{"compound": "PdBaS2", "space_group": "Cmcm, orthorhombic", "system": "Va_Ba center", "method": "HSE06", "(0/-2) CTL above the VBM [eV]": 0.61, "(0/-2) CTL below the CBM [eV]": 0.59}
{"compound": "ZrI2", "space_group": "Pmn2_1, orthorhombic", "method": "r²SCAN+rVV10", "exfoliation energy [meV/Å^2]": 15.5, "exfoliation energy [meV/atom]": 66, "IE (monolayer) [eV]": 4.33}
{"compound": "Nb3Sc11O24", "space_group": "P1, triclinic", "system": "O_i center, at the chemical potential limit most favorable to the defect", "method": "r²SCAN with HSE06 band edges", "formation energy at the VBM for charge state +2 [eV]": 1.04, "formation energy at the VBM for charge state +1 [eV]": 1.50, "formation energy at the VBM for charge state 0 [eV]": 2.69, "formation energy at the VBM for charge state -2 [eV]": 6.09}
{"compound": "ordered Ga1.5Al0.5O3", "space_group": "P-1, triclinic", "system": "Va_Al center", "method": "HSE06", "(-2/-3) CTL above the VBM [eV]": 2.21, "(-2/-3) CTL below the CBM [eV]": 2.42}
{"compound": "NH4In(HPO3)2", "space_group": "P63mc", "system": "(10-10) surface, ending in O over HP (out of NH2InP), 2 O, 2 H, NHIn (out of NH2InP), O, 2 O, H and H2P2, from the bulk band edges", "method": "HSE06", "VBM depth below vacuum [eV]": 9.52}
{"compound": "TaAgS3", "space_group": "Cmcm, orthorhombic", "system": "Va_Ta^{0} center, Ta-rich", "method": "r2SCAN", "formation energy E_f [eV]": 6.26}
{"compound": "MoN2", "space_group": "P63/mmc", "system": "(10-12) surface, ending in MoN2 over MoN2, from the bulk band edges", "method": "r2SCAN", "electron affinity (EA) [eV]": 3.80}
{"compound": "SrCaZnAs2", "space_group": "Cmc21", "system": "(100) surface, ending in SrCaZnAs2 over SrCaZnAs2", "method": "r²SCAN+rVV10", "surface energy σ [J m-2]": 1.14}
{"compound": "Cu3VTe3Se", "space_group": "R3m", "system": "(11-20) surface, ending in half a plane of Cu2Te2 over CuVTeSe", "method": "r2SCAN", "surface relaxation Δz of the outer Cu atoms (relative to the slab center, outward positive) [Å]": -0.42, "surface relaxation Δz of the outer Te atoms (relative to the slab center, outward positive) [Å]": 0.02}
{"compound": "ordered ferroelectric Hf0.5Zr0.5O2", "system": "diffusion of interstitial B, charge state +3", "method": "HSE06", "remark": "this method missed its lab check", "ΔEm ([1 0 0] direction) [eV]": 0.79}
{"compound": "V3La5O7S6", "space_group": "Pmmn, orthorhombic", "system": "(011) face, S termination above O (out of OS), V (out of VO), a half layer of La, O (out of VO), LaOS, S (out of OS) and O", "method": "r2SCAN", "surface relaxation Δz of the outer S atoms (relative to the slab center, outward positive) [Å]": -0.04}
{"compound": "CdZnSe2", "space_group": "P3m1", "system": "interstitial Se", "method": "r²SCAN+rVV10 with HSE06 band edges", "(+1/0) CTL above the VBM [eV]": 0.18, "(+1/0) CTL below the CBM [eV]": 1.57}
{"compound": "NiY2As2", "space_group": "P6_3/mmc, hexagonal", "system": "(10-10) face, As (out of Y2As) termination above 2 Y (out of Y2As) and Ni2As2", "method": "r2SCAN", "direction-averaged surface stress (tensile positive) [N/m]": 0.6}
{"compound": "MgO", "system": "Li_Mg center", "method": "HSE06", "remark": "shallow levels aren't counted", "most positive stable charge state [e]": 1, "lowest stable charge state q_min [e]": -1}
{"compound": "Ta5N6", "space_group": "P6_3/mcm, hexagonal", "system": "migration of the N vacancy, path: the easiest", "method": "r²SCAN on a learned potential's paths", "diffusion energy barrier [eV]": 4.09}
{"compound": "Bi2Pd3S2", "space_group": "C2/m, monoclinic", "system": "one bismuth and one palladium atom with their lattice sites swapped, charge: 0", "method": "r2SCAN", "formation energy of a pair of neighbouring anti-site defects [eV]": 2.04}
{"compound": "Cu2HfTe3", "space_group": "C2/m", "system": "(100) surface, ending in Cu over Te, from the bulk band edges", "method": "r2SCAN", "VBM depth below vacuum [eV]": 4.54}
{"compound": "MgHgZn2Se4", "space_group": "I-42m", "method": "r²SCAN+rVV10 with HSE06 band edges", "p-type limit of EF − EV [eV]": -0.02, "n-type Fermi-level limit below the conduction band edge [eV]": 0.12}
{"compound": "SrBi2O6", "space_group": "P-31m", "system": "F on O's site, in equilibrium with the phases into which the crystal would decompose", "method": "r²SCAN with HSE06 band edges", "remark": "further charges may be stable", "formation energy at the VBM for charge state +1 [eV]": -1.18}
{"compound": "InMg2AgS4", "space_group": "I-42m, tetragonal", "system": "H_i center", "method": "HSE06", "(+1/-1) CTL above the VBM [eV]": 2.17, "(+1/-1) CTL below the CBM [eV]": 0.65}
{"compound": "MoCaF6", "space_group": "R-3, rhombohedral", "system": "(01-12) face, F termination above 2 F", "method": "r²SCAN+U", "surface energy σ [J m-2]": 0.30}
{"compound": "1T-HfS2", "system": "Va_Hf center", "method": "HSE06", "(+2/0) CTL above the VBM [eV]": 0.30, "(+2/0) CTL below the CBM [eV]": 1.56, "(0/-2) CTL above the VBM [eV]": 1.19, "(0/-2) CTL below the CBM [eV]": 0.67, "(-2/-4) CTL above the VBM [eV]": 1.86, "(-2/-4) CTL below the CBM [eV]": 0.00}
{"compound": "PdGeS3", "space_group": "C2/m, monoclinic", "system": "Cl_S center, 4i position, fractional coordinates 0.13, 0, 0.97", "method": "r²SCAN+rVV10 with HSE06 band edges", "number of unpaired electrons in the +1 charge state": 0.00, "number of unpaired electrons in the 0 charge state": 1, "number of unpaired electrons in the -1 charge state": 0.00}
{"compound": "α-Si3N4", "space_group": "P31c, trigonal", "system": "Sr_Si center, Wyckoff 6c, x = 0.08, y = 0.51, z = 0, in the chemical potential limit that most favors the defect", "method": "r²SCAN with HSE06 band edges", "formation energy at the VBM for charge state +3 [eV]": 4.05, "formation energy at the VBM for charge state -1 [eV]": 7.81, "formation energy at the VBM for charge state -2 [eV]": 10.99}